Computed values

| Formula | Space group | System | Functional | Result |
|---|---|---|---|---|
| carbon (C) | Fd-3m | Si dopant on the C lattice site at the Shockley partial with 90° between its line and Burgers vector, Burgers vector 1/6⟨112⟩, line along ⟨110⟩, glide plane (111), core structure: glide set, with the double-period reconstruction, one defect per 10.1 Å of line | r2SCAN meta-GGA | distance from Si to its nearest atom (at the core, charge 0) 1.75 Å; Löwdin charge of Si (at the core, charge 0) 1.19 e; distance of its best site from the core's centre (charge 0) 2.4 Å; excess Voronoi volume of its best site in the clean core (charge 0) 11.8 % |
| silicon carbide (SiC) | P63mc | Si substituting for C at the C core of an intrinsic (vacancy-type) Frank partial, 4H polytype, Burgers vector 1/4[0001], line along ⟨11-20⟩, fault plane (0001), lowest core structure found, one defect per 12.3 Å of line | r2SCAN meta-GGA | distance from Si to its nearest atom (at the core, charge 0) 1.86 Å; Löwdin charge of Si (at the core, charge 0) 0.55 e; distance of its best site from the core's centre (charge 0) 0.3 Å; excess Voronoi volume of its best site in the clean core (charge 0) -14.0 % |
| gallium antimonide (GaSb) | F-43m | Si_Ga at the Ga core of the 90° Shockley partial dislocation, Burgers vector 1/6⟨112⟩, line along ⟨110⟩, glide plane (111), core structure: glide set, with the double-period reconstruction, one defect per 17.3 Å of line | r2SCAN meta-GGA | distance from Si to its nearest atom (in the bulk, charge +1) 2.63 Å; Löwdin charge of Si (in the bulk, charge +1) 0.02 e |